Calculated properties

r2SCAN meta-GGA gives Bi2ScInO6 (R3, #146) a powder SHG coefficient of 7.37 pm/V, a maximum SHG coefficient d for parallel pump and harmonic polarizations of 9.23 pm/V and a Miller's rule coefficient Δ of 0.089 pm/V.
r2SCAN meta-GGA gives Ba8SrB6N12 (Pm-3m, #221) a frequency of the strongest IR mode of 1644 cm⁻¹, an integrated intensity of the strongest infrared absorption band of 10929 km/mol, a total infrared intensity of 24444 km/mol and a largest ωLO among the polar modes of 1726 cm⁻¹.
r2SCAN meta-GGA gives CaP6N12H4 (Cmce) (remark: without LO-TO splitting) a top zone-centre optical mode of 3413 cm⁻¹.
r²SCAN and r²SCAN+rVV10 gives InNF (C2/m, #12) (remark: has imaginary modes) a high-frequency dielectric constant ε∞ of 3.99, a n of 2.00, a Δn of 0.433, a reflectivity below the band gap of 0.111, an electronic polarizability of 7.43 Å³ per formula unit and a largest ωLO among the polar modes of 390 cm⁻¹.
r²SCAN and HSE06 predicts that Ba3Ho2Cu2PtO10 (C2/m) has a frequency of the strongest IR mode of 569 cm⁻¹, an integrated intensity of the strongest infrared absorption band of 1891 km/mol, a total infrared intensity of 10957 km/mol and a largest ωLO among the polar modes of 667 cm⁻¹.
r2SCAN meta-GGA predicts that Li2PtO3 (C2/m, #12) has a constant-volume specific heat capacity at 298 K of 0.443 kJ/(kg K).
r²SCAN + spin-orbit coupling predicts that conduction-band electrons in NaBH4 (P42/nmc, #137) has a Seebeck coefficient (1e+18 cm⁻³ doping, 300 K) of -488 μV/K, a Seebeck coefficient (1e+19 cm⁻³ doping, 300 K) of -294 μV/K, a Seebeck coefficient (1e+20 cm⁻³ doping, 300 K) of -134 μV/K and a Seebeck coefficient (1e+21 cm⁻³ doping, 300 K) of -55 μV/K.
r2SCAN meta-GGA gives Cu3N (Pm-3m) an Eg (r2SCAN, 300 K) of 0.28 eV. Measurements on Cu3N (Pm-3m) find a band gap of 1.75 eV.
r2SCAN meta-GGA predicts that Ti3Pd4Sb4 (I-42m, #121) has a powder SHG coefficient of 43.0 pm/V, a maximum SHG coefficient d for parallel pump and harmonic polarizations of 58.7 pm/V and a Miller's rule coefficient Δ of 0.006 pm/V.
r²SCAN + spin-orbit coupling predicts that p-type conduction in La2Ti4O11 (C2/c, #15) has a Seebeck coefficient (1e+18 cm⁻³ doping, 300 K) of 729 μV/K, a Seebeck coefficient (1e+19 cm⁻³ doping, 300 K) of 531 μV/K, a Seebeck coefficient (1e+20 cm⁻³ doping, 300 K) of 333 μV/K and a Seebeck coefficient (1e+21 cm⁻³ doping, 300 K) of 139 μV/K.
r²SCAN+U gives MnFe2F6 (P42/mnm, #136) (evaluated at temperature T = 300 K) a phonon thermal conductivity of 6.9 W m⁻¹ K⁻¹, a κ_lat without phonon-isotope scattering of 6.9 W m⁻¹ K⁻¹, a lattice thermal conductivity at a crystallite size of 100 nm of 5.4 W m⁻¹ K⁻¹, a lattice contribution to the thermal diffusivity of 2.4 mm²/s, an isochoric heat capacity Cv of 2.87 MJ/(m³ K) and a heat-capacity-weighted anharmonic phonon linewidth as a percentage of frequency of 3.1.
r2SCAN meta-GGA gives CuHg2BS4 (I-4, #82) (evaluated at temperature T = 300 K) a third- to second-order force ratio F3/F2 in percent at classical thermal displacements of 20, a % of heat-carrying phonon scattering from 4ph processes of 29 and a percentage of κ_lat carried by phonon coherences of 18.